{"formula": "α-VIr", "xc": "DFT-r2SCAN", "bulk modulus [GPa]": 280}
{"formula": "MgPdIn3", "sg": "#12", "xc": "r2SCAN+rVV10", "bulk modulus [GPa]": 62}